{"formula": "Ca₄NiO₆", "sg": "R3̄c", "case": "point defect Pt_{Ni}, 1-in-4 replacement", "xc": "HSE06", "calculated widest gap near the Fermi level [eV]": 2.688, "calculated gap between filled and empty levels [eV]": 2.688}
{"formula": "Ba₃Si₆N₂O₁₂", "sg": "P3̄", "case": "point defect As_{N}, 1-in-4 replacement", "xc": "r²SCAN", "remark": "doubtful: two programs disagree under PBEsol", "substitution energy [eV]": 5.88}